Crystal; System; Theory; Remark; Result
a-Zn36Ga6.8W2.7O54.4; -; DFT-r2SCAN; a learned potential made the glass; low-frequency dielectric constant 13.416
a-(SiO2)0.762(CaO)0.18(Y2O3)0.058; -; r2SCAN+rVV10; a learned potential made the glass; "harmonic cV at 500 K 0.861 J g⁻¹ K⁻¹; harmonic cV at 600 K 0.910 J g⁻¹ K⁻¹"
a-SiOH (atomic ratio Si:O:H = 66:10:24, ρ = 2.247 g/cm³); -; r2SCAN+rVV10; a learned potential made the glass; "Young's modulus 87.698 GPa; mean coordination number 3.729; avg. bond length 2.223 Å; ΔEf -0.224 eV atom⁻¹; hydrostatic pressure 3.842 GPa"
a-Si20.4Al19.6O39.6N20.4; -; DFT-HSE06; a learned potential made the glass; calculated electronic gap counting tail states 4.536 eV
a-Si19.4P8.2Al5.3O67.2; -; r2SCAN+rVV10; a learned potential made the glass; "density 2.304 g/cm^3; Young's modulus 62.860 GPa; cation coordination number (mean) 4.042; avg. bond length 1.620 Å; ΔEf -2.821 eV atom⁻¹"
a-Hf2Si2N2O5; interstitial carbon, mean over sites, Fermi level at the valence band's top, against graphite; DFT-r2SCAN; "the same calculation in HSE06 failed its lab check in oxides; a learned potential made the glass"; defect formation energy (q = -3) 10.64 eV
a-Si25.7B11.4Y2.4O37.5N23; -; r2SCAN+rVV10; a learned potential made the glass; "density 2.663 g/cm^3; Young's modulus 111.677 GPa; cation coordination number (mean) 3.845; avg. bond length 1.688 Å; ΔEf -2.123 eV atom⁻¹"
a-Ta15.7Ti15.1O69.3; -; r2SCAN+rVV10; a learned potential made the glass; "density 6.118 g/cm^3; Young's modulus 103.710 GPa; cation coordination number (mean) 5.660; avg. bond length 1.944 Å; ΔEf -3.137 eV atom⁻¹"
a-C:H (50 at.% C and 50 at.% H, ρ = 1.738 g/cm³); -; r2SCAN+rVV10; "a learned potential made the glass; this method failed its lab check; its conductivities tend to be low"; "harmonic (Allen-Feldman) thermal conductivity at 100 K 0.358 W/m·K; harmonic (Allen-Feldman) thermal conductivity at 150 K 0.536 W/m·K; harmonic (Allen-Feldman) thermal conductivity at 200 K 0.676 W/m·K; harmonic (Allen-Feldman) thermal conductivity at 250 K 0.788 W/m·K; harmonic (Allen-Feldman) thermal conductivity at 400 K 1.01 W/m·K; harmonic (Allen-Feldman) thermal conductivity at 500 K 1.11 W/m·K"
a-Zr30.3Hf3O66.7; -; r2SCAN+rVV10; a learned potential made the glass; "Cahill-Pohl minimum thermal conductivity at 300 K 1.1 W/m·K; high-temperature limit of the Cahill-Pohl minimum thermal conductivity 1.3 W/m·K; longitudinal acoustic velocity 6.03 km/s; transverse sound velocity vt 3.13 km/s"
a-Si25.9Al8.4Zr5.6O29.5N30.7; -; r2SCAN+rVV10; a learned potential made the glass; "Born effective charge averaged over Al atoms 2.85 e; Born effective charge averaged over N atoms -2.39 e; Born effective charge averaged over O atoms -2.05 e; Born effective charge averaged over Si atoms 3.30 e; Born effective charge averaged over Zr atoms 4.54 e"
amorphous Ga90Hf10 oxide; -; r2SCAN with HSE06's shift; a learned potential made the glass; n (λ = 633 nm) 1.921
an amorphous solid of 10.6% BaO, 42.3% Bi2O3, 47.1% SiO2 by moles; -; r2SCAN+rVV10; a learned potential made the glass; density 6.59 g/cm^3
a-Zn28.2Sn14.5O57.3; -; r2SCAN with HSE06's shift; a learned potential made the glass; n (λ = 633 nm) 2.096
a-La2Hf2O7; substitutional tungsten impurity at the hafnium site; DFT-HSE06; "this method missed its lab check; a learned potential made the glass"; "standard deviation over sites of the vertical charge transition level above the VBM, charge +2 to +1 0.20 eV; standard deviation over sites of the vertical charge transition level above the VBM, charge +1 to +2 0.17 eV; standard deviation over sites of the vertical charge transition level above the VBM, charge +1 to 0 0.20 eV; standard deviation over sites of the vertical charge transition level above the VBM, charge 0 to +1 0.17 eV; standard deviation over sites of the vertical charge transition level above the VBM, charge 0 to -1 0.14 eV; standard deviation over sites of the vertical charge transition level above the VBM, charge -1 to 0 0.25 eV"
CoB metallic glass (atomic ratio Co:B = 88:12); -; DFT-r2SCAN; "a learned potential made the glass; this method failed its lab check"; lattice thermal conductivity κL at 300 K 0.96 W/m·K